Within PBEsol, MoCu₇Au₈ (Fmmm, No. 69) (near configuration) is found to have a density of states within about 0.4 eV of the Fermi energy of 0.395 states/eV per atom. A neutral aluminum monovacancy (V(Al)) in AlHf₄C₂Se (P6̄m2, No. 187) (32-atom supercell) was studied in MS-PBEl, where its density of states within about 0.4 eV of the Fermi energy equals 0.303 states/eV per atom. Within PBEsol, an arsenic-for-phosphorus substitution (As(P)) (site 2 of 3) in Ni₃RuY₂P₄ (P4̄m2, No. 115) (sublattice concentration 1/16) is found to have a density of states within about 0.4 eV of the Fermi energy of 0.431 states/eV per atom. Within LDA, AlCo₃Ti₂ (P4/mmm, No. 123) is found to have a density of states within about 0.4 eV of the Fermi energy of 1.014 states/eV per atom, a degree of spin polarisation around EF of 6.05 % and a largest atomic spin magnetic moment of 0.485 Bohr magnetons. NbTaN₂ (P3m1, No. 156) was studied in TM, where its density of states within about 0.4 eV of the Fermi energy equals 0.195 states/eV per atom. A neutral Al vacancy (site 1 of 4) in Sr3CaAl8 (Cm) (36-atom cell) was studied in r2SCAN, where its density of states within about 0.4 eV of the Fermi energy equals 0.469 states/eV per atom. Al₂MoW (P4mm, No. 99) was studied in PBEsol, where its density of states within about 0.4 eV of the Fermi energy equals 0.530 states/eV per atom. Within BEEF-vdW, PtPdGe4 (R-3m) is found to have a density of states within about 0.4 eV of the Fermi energy of 0.414 states/eV per atom. Sb substituting for Te (site 3 of 3) in Mo2V2S5Te3 (Cm) (1 in 6) was studied in r2SCAN+D3(BJ)-ATM, where its density of states within about 0.4 eV of the Fermi energy equals 0.473 states/eV per atom. ZnCuHfMg (F4̄3m, No. 216) was studied in LDA (remark: doubtful), where its density of states within about 0.4 eV of the Fermi energy equals 0.376 states/eV per atom. A lead-for-hafnium substitution (Pb(Hf)) (site 1 of 2) in Nb₃TaHf₂N₆ (P3m1, No. 156) (sublattice concentration 1/8) was studied in PBEsol (remark: doubtful: the average over energy may be far from the value at the Fermi level itself, and can even change the other way), where its density of states within about 0.4 eV of the Fermi energy equals 0.295 states/eV per atom. AmSb (R-3m) was studied in r2SCAN, where its density of states within about 0.4 eV of the Fermi energy equals 1.839 states/eV per atom and its largest atomic spin magnetic moment equals 6.499 Bohr magnetons. An indium-for-tin substitution (In(Sn)) in SnNiY (P31m, No. 157) (sublattice concentration 1/9) was studied in r2SCAN+rVV10+SOC, where its density of states within about 0.4 eV of the Fermi energy equals 0.468 states/eV per atom. Within AM05, a cadmium-for-magnesium substitution (Cd(Mg)) (next to 10 Mg) in PdMg₁₁Ca (C2/m, No. 12) (with 4.55% cadmium) is found to have a density of states within about 0.4 eV of the Fermi energy of 0.479 states/eV per atom. A neutral palladium monovacancy (V(Pd)) in Al₉Pd₂Ba (P6/mmm, No. 191) (24-atom supercell) was studied in HSE06, where its density of states within about 0.4 eV of the Fermi energy equals 0.278 states/eV per atom. Within LDA, NbTa₄Hf₃C₈ (Cm, No. 8) is found to have a density of states within about 0.4 eV of the Fermi energy of 0.286 states/eV per atom. Within HISS, a germanium-for-carbon substitution (Ge(C)) (next to 3 Ta and 3 V) in V₂Ta₃C₅ (C2/m, No. 12) (sublattice concentration 1/15) is found to have a density of states within about 0.4 eV of the Fermi energy of 0.185 states/eV per atom. TaCs₂I₆ (Fm3̄m, No. 225) was studied in r2SCAN, where its density of states within about 0.4 eV of the Fermi energy equals 0.773 states/eV per atom. NbTi₂Si₆ (C222, No. 21) was studied in r2SCAN+SOC, where its density of states within about 0.4 eV of the Fermi energy equals 0.305 states/eV per atom. A neutral copper monovacancy (V(Cu)) (site 2 of 2) in Cu₃Ba₂O₅ (Cmmm, No. 65) (50-atom supercell) was studied in BLYP, where its density of states within about 0.4 eV of the Fermi energy equals 0.332 states/eV per atom. Within rev-vdW-DF2, neutral interstitial indium (Inᵢ) in In₈AgCa₂ (P4/mmm, No. 123) (44-atom supercell) is found to have a density of states within about 0.4 eV of the Fermi energy of 0.418 states/eV per atom. Ir₃La₇ (P6₃mc, No. 186) was studied in r2SCAN, where its density of states within about 0.4 eV of the Fermi energy equals 1.021 states/eV per atom. Within r2SCAN, a lead-for-indium substitution (Pb(In)) in In₂Zr₉Sc (P4/mmm, No. 123) (sublattice concentration 1/4) is found to have a density of states within about 0.4 eV of the Fermi energy of 1.081 states/eV per atom. Within LAK, neutral antisite phosphorus on the arsenic sublattice (P(As)) in Al₄N₂PAs (R3m, No. 160) (32-atom supercell) is found to have a density of states within about 0.4 eV of the Fermi energy of 0.049 states/eV per atom. Sn₂NbHfS₈ (P3m1, No. 156) was studied in PBEsol, where its density of states within about 0.4 eV of the Fermi energy equals 0.207 states/eV per atom. A silicon-for-gallium substitution (Si(Ga)) in GaNiPdMn (I4̄m2, No. 119) (with 20% silicon) was studied in HSE06 (remark: doubtful: it relaxed to a cell whose proportions differ from the given one's by over 8%), where its density of states within about 0.4 eV of the Fermi energy equals 0.253 states/eV per atom, its degree of spin polarisation around EF equals -0.02 %, its total magnetization of the cell equals 25.12 Bohr magnetons and its largest atomic spin magnetic moment equals 4.263 Bohr magnetons. Within r2SCAN+SOC, a neutral silicon monovacancy (V(Si)) in Ni₄LaSi (Cmmm, No. 65) (36-atom supercell) is found to have a density of states within about 0.4 eV of the Fermi energy of 0.587 states/eV per atom. A neutral silver monovacancy (V(Ag)) in Ag₂Au₁₀Ca (P1̄, No. 2) (26-atom supercell) was studied in SOGGA11, where its density of states within about 0.4 eV of the Fermi energy equals 0.270 states/eV per atom. CoNi7 (P-6m2) was studied in HSE06 (remark: doubtful: the run may have ended in a false, metastable or unconverged electronic or spin state), where its density of states within about 0.4 eV of the Fermi energy equals 0.526 states/eV per atom, its degree of spin polarisation around EF equals -64.16 % and its largest atomic spin magnetic moment equals 2.300 Bohr magnetons. B2 AlIr was studied in MS0, where its density of states within about 0.4 eV of the Fermi energy equals 0.342 states/eV per atom. Cl substituting for B in La3Pt9ZnB2 (P-3m1) (1 in 4) was studied in HSE06, where its density of states within about 0.4 eV of the Fermi energy equals 0.181 states/eV per atom. Within r2SCAN, W substituting for Nb in TiTaNb2Co8 (P-4m2) (1 in 4) is found to have a density of states within about 0.4 eV of the Fermi energy of 1.055 states/eV per atom, a degree of spin polarisation around EF of -1.96 % and a largest atomic spin magnetic moment of 1.477 Bohr magnetons.